DFT results

Si3Zr5 (P-31m), Sb_Si, 1 in every 18 substituted
functional: r2SCAN+SOC
density of states within about 0.4 eV of the Fermi level: 0.494 states/eV per atom

Ca3Ge4Ir4 (I-43m), B_i[0], supercell size: 33 atoms
functional: r²SCAN
density of states within about 0.4 eV of the Fermi level: 0.317 states/eV per atom

Ni7Pd (P4/mmm), Cu_Ni (site 2 of 4), Cu doping level: 3.57%
functional: r²SCAN
density of states within about 0.4 eV of the Fermi level: 1.160 states/eV per atom
spin polarisation near the Fermi level: -73.90 %
net spin moment of the cell: 20.96 μB
largest spin moment on one atom: 0.838 μB

Nb3Ru5B2 (P4/mbm), neutral Nb vacancy (8-fold site), 40-atom cell
functional: r²SCAN
density of states within about 0.4 eV of the Fermi level: 0.422 states/eV per atom

Nb4RuIrCo6 (P2/m)
functional: GGA-PBEsol
density of states within about 0.4 eV of the Fermi level: 1.463 states/eV per atom
energy of mixing from Nb2IrCo3 and Nb2RuCo3 in the R-3m structure: 0.942 meV/atom

AlCu2Ni (I4/mmm), Ge_Al, Ge doping level: 11.1%
functional: HSE
density of states within about 0.4 eV of the Fermi level: 0.302 states/eV per atom

Mo3Ru2Ni (P-6m2)
functional: HISS
density of states within about 0.4 eV of the Fermi level: 0.592 states/eV per atom

Sc8PdCu2 (C2/m), neutral Cu vacancy, 33-atom cell
functional: HISS
density of states within about 0.4 eV of the Fermi level: 0.616 states/eV per atom

Cu3SbTe2Se2 (C2)
functional: GGA-PBEsol
density of states within about 0.4 eV of the Fermi level: 0.401 states/eV per atom
energy of mixing from Cu3SbSe4 and Cu3SbTe4 in the I-42m structure: 6.024 meV/atom

GaMg3Sn4 (Pmmm)
functional: DFT-LDA
density of states within about 0.4 eV of the Fermi level: 0.430 states/eV per atom

YPd2Ga (Pnma)
functional: DFT-LDA
density of states within about 0.4 eV of the Fermi level: 0.514 states/eV per atom

CuPtTe4 (P2/m), Co_Cu, 1 in every 8 substituted
functional: HSE
density of states within about 0.4 eV of the Fermi level: 0.364 states/eV per atom

GaLa5Pd2 (Fmmm), Va_Ga[0], supercell size: 32 atoms
functional: r2SCAN+SOC
remark: doubtful: the average over energy may be far from the value at the Fermi level itself, and can even change the other way
density of states within about 0.4 eV of the Fermi level: 1.076 states/eV per atom

Hf3Se8Ti (P-3m1)
functional: DFT-LDA
density of states within about 0.4 eV of the Fermi level: 0.224 states/eV per atom

BaGe3Zn (I4mm), Al_Zn, 1 in every 5 substituted
functional: GGA-PBEsol
density of states within about 0.4 eV of the Fermi level: 0.318 states/eV per atom

LaPd9Y2 (P4/mmm), N_i[0], supercell size: 24 atoms
functional: GGA-PBEsol
density of states within about 0.4 eV of the Fermi level: 0.256 states/eV per atom

NiAs-type CuSn
functional: WC
density of states within about 0.4 eV of the Fermi level: 0.331 states/eV per atom

S2TaTe2W (P-6m2), Sb_Te, 1 in every 8 substituted
functional: r2SCAN+D3(BJ)
density of states within about 0.4 eV of the Fermi level: 0.486 states/eV per atom

AgFe5NiPt3 (Pmm2)
functional: HISS
density of states within about 0.4 eV of the Fermi level: 0.281 states/eV per atom
spin polarisation near the Fermi level: -36.69 %
largest spin moment on one atom: 3.534 μB

Mg9LaRh3 (P-1), neutral Rh vacancy (next to 10 Mg), 26-atom cell
functional: r2SCAN+SOC
density of states within about 0.4 eV of the Fermi level: 0.596 states/eV per atom

S6Se2VW3 (Imm2)
functional: GFN1-xTB (tight binding)
remark: doubtful: it relaxed to a cell whose proportions differ from the given one's by over 8%
density of states within about 0.4 eV of the Fermi level: 0.477 states/eV per atom

Ir5Rh3 (Cmmm), Pt_Rh (next to 10 Ir and 2 Rh), 1 in every 12 substituted
functional: rev-vdW-DF2
density of states within about 0.4 eV of the Fermi level: 1.095 states/eV per atom

Mg3Pt12Au (P4/mmm), Zn substituting for Mg (site 1 of 2), 1 in 6
functional: r²SCAN
density of states within about 0.4 eV of the Fermi level: 0.766 states/eV per atom

Mn4SiV3 (R-3m), W_V (8-fold site), 1 in every 12 substituted
functional: AM05
density of states within about 0.4 eV of the Fermi level: 0.642 states/eV per atom
spin polarisation near the Fermi level: -14.26 %
net spin moment of the cell: 2.176 μB
largest spin moment on one atom: 0.296 μB

Ni2AuCu (I-4m2)
functional: GGA-PBEsol
density of states within about 0.4 eV of the Fermi level: 1.303 states/eV per atom
spin polarisation near the Fermi level: -34.03 %
largest spin moment on one atom: 0.335 μB

Ge3SbTe4Y8 (R-3m), N_i[0], supercell size: 32 atoms
functional: HSE12
density of states within about 0.4 eV of the Fermi level: 0.119 states/eV per atom

GaRuY (P-6m2), Va_Ga[0], supercell size: 36 atoms
functional: HSE03
density of states within about 0.4 eV of the Fermi level: 0.510 states/eV per atom

C5Ta2Ti2W (R3m), C_i[0], supercell size: 40 atoms
functional: r²SCAN
density of states within about 0.4 eV of the Fermi level: 0.240 states/eV per atom

AuCo4Nb (F-43m), Au_Nb[0], supercell size: 24 atoms
functional: GGA-PBEsol
density of states within about 0.4 eV of the Fermi level: 1.320 states/eV per atom
spin polarisation near the Fermi level: -53.97 %
net spin moment of the cell: 19.63 μB
largest spin moment on one atom: 1.384 μB

AuCu3-type Pb3U, Va_U[0], supercell size: 32 atoms
functional: GGA-PBEsol
remark: not the ground state
density of states within about 0.4 eV of the Fermi level: 1.873 states/eV per atom
spin polarisation near the Fermi level: 62.34 %
net spin moment of the cell: 17.79 μB
largest spin moment on one atom: 2.412 μB

CdPPd5 (P4/mmm), S_P, 1 in every 4 substituted
functional: HSE
density of states within about 0.4 eV of the Fermi level: 0.222 states/eV per atom

GaSe2TeY4 (P2/m), Ga_Se[0] (site 2 of 2), supercell size: 32 atoms
functional: r2SCAN+SOC
density of states within about 0.4 eV of the Fermi level: 0.346 states/eV per atom